Compound & Space group & Case & Functional & Remark & Result \\
\hline
BaLu2O4 & Pnma & F on O's site, site 4c at 0.39 0.25 0.52, in the growth that favours it most & r²SCAN with HSE06 band edges & - & defect formation energy at the valence band maximum (q = +1) -3.20 eV; defect formation energy at the valence band maximum (q = 0) 1.47 eV \\
NaNbS2 & P63/mmc & (10-10) surface, ending in half a plane of NaNb over S, from the bulk band edges & HSE & - & ionization potential 3.12 eV \\
Ta2Pd3Se8 & Pbam & W on Ta's site & DD-RSH-CAM & - & (+/0) donor level above the valence band 0.84 eV; (+/0) donor level below the conduction band 0.41 eV \\
C6H4AgN5 & P-1 & - & r²SCAN+rVV10 & - & centre-to-centre layer separation in the crystal 5.49 angstrom; minimum interatomic separation between neighbouring layers 1.98 angstrom \\
ordered Sr$_{0.5}$Ca$_{0.5}$O & I4$_{1}$/amd & missing Ca atom, under the most favorable growth conditions for the defect & r²SCAN with HSE06 band edges & - & defect formation energy at the valence band maximum (q = +2) 3.20 eV; defect formation energy at the valence band maximum (q = -1) 3.90 eV; defect formation energy at the valence band maximum (q = -2) 5.22 eV \\
Ca$_{3}$Cu$_{2}$O$_{4}$I$_{2}$ & I4/mmm & - & r²SCAN+rVV10 & - & E$_{f}$ -2.01 eV atom⁻¹ \\
BaSc$_{2}$Si$_{3}$O$_{10}$ & P2$_{1}$/m & Sc-on-Ba antisite defect, under the most favorable growth conditions for the defect & r²SCAN with HSE06 band edges & - & defect formation energy at the valence band maximum (q = +1) -1.89 eV; defect formation energy at the valence band maximum (q = 0) 2.71 eV; defect formation energy at the valence band maximum (q = -1) 8.62 eV; defect formation energy at the valence band maximum (q = -2) 14.33 eV; defect formation energy at the valence band maximum (q = -3) 20.74 eV \\
antiperovskite MgNi$_{3}$C & - & neutral missing C atom, C-rich limit & r²SCAN & - & formation energy without structural relaxation 0.02 eV; change in net magnetic moment 1.6 Bohr magnetons \\
CuAlGeSe$_{4}$ (110) & I$\bar{4}$ & terminated by half a plane of AlSe$_{2}$, with Se beneath & r²SCAN & - & surface energy averaged over both terminations 0.59 J/m²; occupied surface-state energy referenced to the valence band top 0.69 eV; energy of the lowest unoccupied surface state below the CBM 0.15 eV; isotropic part of the mean tensile surface stress 0.2 N/m \\
EuOI (europium oxyiodide) & P4/nmm & dilute Al impurity & r²SCAN+rVV10 & it replaces Eu; with a chemical potential of -5.3 eV for the replaced atom & heat of solution with respect to the pure elemental solute -3.89 eV \\
MnAlF5 & Cmcm & (110) surface, ending in 2 F over Al & r²SCAN+U & - & occupied surface-state energy referenced to the valence band top 0.22 eV; energy of the lowest unoccupied surface state below the CBM 0.15 eV; isotropic surface stress f (tensile positive) 1.6 N/m \\
MgGa$_{2}$GeN$_{4}$ & I$\bar{4}$2m & missing N atom & DD-RSH-CAM & - & (3+/2+) triple donor level above the valence band 0.86 eV; (3+/2+) triple donor level below the conduction band 3.09 eV; (2+/+) double donor level above the valence band 0.97 eV; (2+/+) double donor level below the conduction band 2.97 eV; (+/0) donor level above the valence band 3.43 eV; (+/0) donor level below the conduction band 0.51 eV \\
hexagonal zirconium monophosphide & P6$_{3}$/mmc & dilute Mn impurity & r²SCAN & it replaces Zr; with a chemical potential of -2.98 eV for the replaced atom & heat of solution with respect to the pure elemental solute -0.51 eV \\
Ba$_{2}$SrMoO$_{6}$ (31$\bar{1}$) & C2/m & O-terminated, with O and O beneath, from the bulk band edges & r²SCAN & - & ionization potential 5.71 eV \\
Hf$_{2}$NbC$_{3}$ (0001) & P$\bar{3}$m1 & terminated by half a plane of Nb, with C beneath & r²SCAN & - & outward displacement of the outermost Nb atoms relative to the slab centre -0.29 angstrom \\
Ba2Nb5O9 & P4/mmm & (101) surface, ending in half a plane of Nb2O2 over half a plane of O and BaNbO and, on the other side, ending in half a plane of O over half a plane of Nb2O2, 2 O and BaNbO & r²SCAN & - & surface energy averaged over both terminations 1.67 J/m²; isotropic part of the mean tensile surface stress 1.6 N/m \\
tetragonal rutile tin dioxide & - & pair made of a substitutional Zn impurity at the Sn site and a substitutional Zn impurity at the Sn site & HSE & the host may rearrange around Zn_Sn–Zn_Sn(0); the host may rearrange around Zn_Sn–Zn_Sn(-1) & (0/−) acceptor level above the valence band 1.27 eV; (0/−) acceptor level below the conduction band 1.57 eV \\
T-lanthanum cuprate (101) & I4/mmm & O-terminated, with La beneath, from the bulk band edges & r²SCAN & - & CBM depth below vacuum 2.52 eV \\
C$_{7}$H$_{6}$AgF$_{3}$N$_{4}$O$_{3}$S (101) & P2$_{1}$ & H-terminated, with F (out of CNHF), CNH (out of CNHF) and 2 C beneath, from the bulk band edges & r²SCAN+rVV10 & - & ionization potential 5.75 eV \\
Mg$_{3}$Sn$_{2}$O$_{7}$ (110) & Cmc2$_{1}$ & O-terminated, with Sn beneath, from the bulk band edges & HSE & - & ionization potential 8.12 eV \\
CaPdSn & Pnma & neutral missing Ca atom, Ca-rich limit & r²SCAN & - & formation energy without structural relaxation 2.98 eV; change in net magnetic moment 0.0 Bohr magnetons \\
Pd$_{0.5}$Ir$_{0.5}$Si & Pnma & random substitutional alloy & r²SCAN & - & cell volume per atom 14.5 Å³ per atom \\
Ba$_{5}$Mo$_{2}$N$_{7}$ (111) & P$\bar{1}$ & Ba-terminated, with Ba, N, N, N, 2 Ba, BaN, N, N and Mo beneath & r²SCAN & The ionisation energy lies outside the usual range, so it may be wrong & outward displacement of the outermost Ba atoms relative to the slab centre -0.33 angstrom \\
La$_{8}$Ge$_{3}$Se$_{5}$ & R$\bar{3}$m & - & r²SCAN+rVV10 & - & minimum La–Ge interatomic distance 3.03 angstrom; minimum La–Se interatomic distance 3.08 angstrom \\
AgF (silver fluoride) & P6$_{3}$/mmc & (10$\bar{1}$0) face, Ag-terminated, with 2 F beneath, from the bulk band edges & r²SCAN & - & ionization potential 5.82 eV \\
CdInPS & R3m & substitutional Mn impurity at the In site & r²SCAN+rVV10 with HSE06 band edges & further charges may be stable & (0/−) acceptor level above the valence band 0.70 eV; (0/−) acceptor level below the conduction band 0.88 eV \\
PbPt$_{2}$O$_{4}$ (10$\bar{1}$) & P$\bar{1}$ & Pb-terminated, with O beneath & r²SCAN & - & workfunction 4.56 eV \\
MgO (magnesium oxide) & - & pair made of a substitutional Na impurity at the Mg site and a substitutional Sc impurity at the Mg site & HSE & - & total spin moment for q = 0 0 Bohr magnetons \\
Pt$_{5}$AlP (100) & P4/mmm & terminated by half a plane of Pt$_{2}$Al, with Pt$_{3}$P beneath & r²SCAN & - & isotropic surface stress f (tensile positive) 1.3 N/m \\
Rh$_{4}$Zn$_{2}$AlSn (101) & P4/mmm & terminated by half a plane of Zn, with 2 Rh beneath & r²SCAN & - & isotropic surface stress f (tensile positive) 1.4 N/m \\
Ti$_{6}$Pt$_{7}$Al$_{16}$ (111) & Fm$\bar{3}$m & terminated by 3 Al, with Al beneath & r²SCAN & - & workfunction 4.64 eV \\
Ti$_{0.7}$Mn$_{2.3}$AlC & Pm$\bar{3}$m & random substitutional alloy & r²SCAN & - & mean magnitude of m$_{s}$(Mn) inside atomic spheres 2.87 Bohr magnetons; mean magnitude of m$_{s}$(Ti) inside atomic spheres 0.13 Bohr magnetons; mean magnitude of m$_{s}$(Al) inside atomic spheres 0.05 Bohr magnetons; mean magnitude of m$_{s}$(C) inside atomic spheres 0.07 Bohr magnetons \\